DFT results

At the r2SCAN level, LaBiSb2O8 (C2) shows an atomic volume of 13 Å³/atom.